Simulation summary

crystal	space group	case	observed	functional	remark	result
HfOTe	P3m1	(11-20) surface, 3.5 Å film	-	DFT-r2SCAN	-	theoretical band gap 2.43 eV
N7V6W	#148	-	-	DFT-r2SCAN	-	lattice parameter a 7.757 angstrom; c-axis lattice parameter 7.147 angstrom
CaF2	-	(010) film, about 7 Å thick, with H for the outermost F	-	DFT-PBEsol	-	geometric thickness (center to center of the outermost atoms) 6.132 angstrom; shortest interatomic distance between a substituted site and the remainder of the film 2.255 angstrom
BrCl3Sb4Sn8	#166	-	-	MACE-MPA-0 (machine-learned potential)	-	C44 8.71 GPa; max. Γ phonon freq. (computed cell) 110.8 1/cm; ΔH_mix relative to Sn2SbCl (R-3m) and Sn2SbBr (R-3m) 1.090 meV/atom
Mg2O3Zn	#2	V_Mg× center (site 1 of 2), 24-atom simulation cell	-	DFT-PBE	doubtful: the moment doesn't fit the electron count, so bands are partly filled on this k-mesh	theoretical largest spacing between adjacent energy levels near the Fermi level 2.785 eV; theoretical highest occupied to lowest unoccupied eigenvalue gap 0.000 eV
Al4Sr	#139	V_Sr× center, 25-atom simulation cell, Sr-rich chemical potentials	-	DFT-PBEsol	-	E_form 2.84 eV
Bi2V3	#166	-	-	DFT (LDA)	-	DOS near E_F (about ±0.4 eV) 0.957 states/eV per atom
BiSb3Se4Te2	Pm	sheet, 1 layer	-	PBE+D3(BJ)	-	ΔE_f -0.15 eV per atom
Ca4PAsI2	C2/m	(010) surface, 8.7 Å film	-	HSE06@PBE	-	VBM depth below vacuum 4.28 eV
(11-20) CdS3Sn surface	#148	t_film = 6.6 Å	-	DFT-PBE	-	⟨d_NN⟩ 2.484 angstrom; slab thickness between the outermost nuclei 5.849 angstrom; shortest interatomic distance 2.436 angstrom
(100) ordered GaP0.6As0.4 surface	#119	t_film = 7.9 Å	-	PBE+D4	-	VBM depth below vacuum 5.20 eV
Ta3NbS8	C2/m	neutral S vacancy (site 1 of 4), 24-atom cell, from the pure elements	-	PBE+D3(BJ)	-	E_form 3.41 eV
montroydite (HgO)	#62	N_O center, 1 out of 16	-	PBE+D3	-	total magnetic moment per cell 1 Bohr magnetons; largest atomic spin magnetic moment 0.852 Bohr magnetons
AlGaN3Sc	#107	-	-	HSE03	-	theoretical band gap 1.72 eV
spinel ZnIn2O4	Fd-3m	-	-	DFT-r2SCAN	doubtful: it includes the strain energy of another functional's geometry	ΔE_f -1.78 eV per atom
La2Pd4Zn3Ge3	P6/mmm	-	-	DFT-PBE	-	DOS near E_F (about ±0.4 eV) 0.430 states/eV per atom
(11-20) Al2AsInP2 surface	#156	t_film = 6.0 Å	-	DFT-PBE	-	VBM depth below vacuum 5.46 eV
(001) Rh surface	-	t_film = 11.5 Å	Rh (Fm-3m): work function = 4.65 eV	DFT-PBE	-	WF 5.08 eV
antiperovskite AlCLa3	-	-	-	LAK	-	theoretical band gap 0.00 eV
Fe	-	film, in (001) orientation,, t ≈ 8 Å, outermost Fe atoms replaced with Ni	-	DFT-PBEsol	doubtful: the cells may be in different spin or electronic states, so their differences needn't come from the stated change	WF 4.72 eV
zinc-blende Si0.5Ge0.5	#216	-	-	MACE-MPA-0 (machine-learned potential)	-	mean atomic volume 21.7 Å³ per atom
AlBN2	#8	-	-	DFT-PBE	-	lattice parameter a 5.705 angstrom; unit-cell edge length b 2.723 angstrom; c-axis lattice parameter 4.849 angstrom; β (conventional cell) 103.7 deg
HfTiO4	P-421m	(100) surface, 7.1 Å film	HfTiO4 (orthorhombic, Pbcn): optical gap = 3.42 eV (film, as deposited, indirect allowed transition, XPS Hf:Ti 0.48:0.52, optical absorption)	DFT-PBE	-	theoretical band gap 2.58 eV
(11-20) PtSeTe surface	#156	t_film = 9.8 Å	-	DFT-PBE	-	WF 4.96 eV